DFT results

Calculations on the Cd0.3125Hg0.6875Te/Hg0.375Zn0.1875Cd0.4375Se0.125Te0.875 heterojunction on CdTe(001) with HSE06 + SOC yield a conduction band step from Cd0.3125Hg0.6875Te to Hg0.375Zn0.1875Cd0.4375Se0.125Te0.875 of 0.313 eV, a valence band step from Hg0.375Zn0.1875Cd0.4375Se0.125Te0.875 to Cd0.3125Hg0.6875Te of 0.127 eV, a calculated band gap of Cd0.3125Hg0.6875Te of 0.105 eV and a calculated band gap of Hg0.375Zn0.1875Cd0.4375Se0.125Te0.875 of 0.546 eV.
Calculations on the In0.875Ga0.125As0.4375P0.5625/In0.4375Al0.5625As0.625P0.375 heterojunction on InP(001) with HSE06 + SOC yield a conduction band step from In0.875Ga0.125As0.4375P0.5625 to In0.4375Al0.5625As0.625P0.375 of 0.659 eV, a valence band step from In0.4375Al0.5625As0.625P0.375 to In0.875Ga0.125As0.4375P0.5625 of 0.168 eV, a calculated band gap of In0.875Ga0.125As0.4375P0.5625 of 0.939 eV and a calculated band gap of In0.4375Al0.5625As0.625P0.375 of 1.77 eV.
With a dielectric-dependent hybrid + SOC, we obtain for the β-Al0.25In0.25Ga1.5O3/β-Ga1.25Al0.75O3 heterojunction on β-Ga2O3(010) a conduction band step from β-Al0.25In0.25Ga1.5O3 to β-Ga1.25Al0.75O3 of 0.757 eV, a calculated band gap of β-Al0.25In0.25Ga1.5O3 of 5.02 eV and a calculated band gap of β-Ga1.25Al0.75O3 of 5.78 eV.
With HSE06 + SOC, we obtain for the InAs/Al0.875Ga0.125As0.125Sb0.875 heterojunction on InP(001) a conduction band step from InAs to Al0.875Ga0.125As0.125Sb0.875 of 1.08 eV, a valence band step from Al0.875Ga0.125As0.125Sb0.875 to InAs of -0.268 eV, a calculated band gap of InAs of 0.319 eV and a calculated band gap of Al0.875Ga0.125As0.125Sb0.875 of 1.13 eV.
With HSE06 + SOC, we obtain for the MgSe/MgS heterojunction on Hg0.1875Cd0.8125S(001) a conduction band step from MgSe to MgS of 0.177 eV, a valence band step from MgS to MgSe of 0.586 eV, a calculated band gap of MgSe of 3.53 eV and a calculated band gap of MgS of 4.29 eV.
Calculations on the Ge0.71875Si0.28125/Si heterojunction on Si0.875Ge0.125(110) with HSE06 + SOC yield a conduction band step from Ge0.71875Si0.28125 to Si of -0.213 eV, a valence band step from Si to Ge0.71875Si0.28125 of 0.717 eV, a calculated band gap of Ge0.71875Si0.28125 of 0.585 eV and a calculated band gap of Si of 1.09 eV.
Calculations on AlAs0.8125P0.1875/GaP on GaP(110) with HSE06 + SOC yield a conduction band step from AlAs0.8125P0.1875 to GaP of 0.681 eV, a valence band step from GaP to AlAs0.8125P0.1875 of 0.0868 eV, a calculated band gap of AlAs0.8125P0.1875 of 1.45 eV and a calculated band gap of GaP of 2.22 eV.
With HSE06 + SOC, we obtain for the In0.125Ga0.875As0.25Sb0.75/AlSb0.875As0.125 heterojunction on InAs(001) a conduction band step from In0.125Ga0.875As0.25Sb0.75 to AlSb0.875As0.125 of 0.736 eV, a valence band step from AlSb0.875As0.125 to In0.125Ga0.875As0.25Sb0.75 of 0.417 eV, a calculated band gap of In0.125Ga0.875As0.25Sb0.75 of 0.344 eV and a calculated band gap of AlSb0.875As0.125 of 1.50 eV.